Computed values

formula, space group, case, method, remark, result
AgAu8In3, R3m, -, PET-OMat-S (machine-learned potential), -, lowest zone-center optical phonon frequency (negative if imaginary) -46.43 cm^-1
C24H12Cl4N4O2S8, P-1, pressurized to 2 GPa, r2SCAN+D3(BJ), -, maximum distance from O to its first-shell neighbors 1.254 Å; relative volume variation -9.141 %
AsKSn, P6_3mc, +2% biaxial (10-10) strain at constant perpendicular cell length, r²SCAN, -, CBM effective mass 0.11 m₀
Al3MnRu2, P4/mmm, -, GGA-PBEsol, -, C13 148.0 GPa; C33 267.2 GPa; C44 122.5 GPa; maximum spin magnetic moment on a single atom 2.440 μB; MAE per atom (> 0 for easy axis) -0.064 meV/atom; magnetocrystalline anisotropy constant K (K > 0 for an easy axis) -0.784 MJ/m³
Pt3Ni5, P4/mmm, -, AM05, doubtful: it includes the strain energy of another functional's geometry, enthalpy of formation -0.04 eV atom⁻¹
Ag2AlGaSe4, I-4, -, HSE06@PBE, -, computed electronic band gap 1.78 eV
C6Cs2FeLiN6, Fm-3m, -, PBEsol+SOC, -, magnetic moment per atom 0.06 μB/atom
FeMg3O4, Cmmm, -, HSE, not the ground state, directional harmonic mean hole mass ⟨1/mh*⟩⁻¹ 4.436 m₀; maximum spin magnetic moment on a single atom 3.572 μB
Al4Co5Ge, P4/mmm, -, GGA-PBEsol, -, atomic volume 11.4 Å^3/atom
BaIn2, Imma, -, r2SCAN+rVV10, -, computed electronic band gap 0.00 eV
CrPZr, Pnma, -, r2SCAN+rVV10, -, atomic volume 15.3 Å^3/atom
Zn2SeO, P-4m2, -, r2SCAN+D3(BJ), -, CBM effective mass 0.13 m₀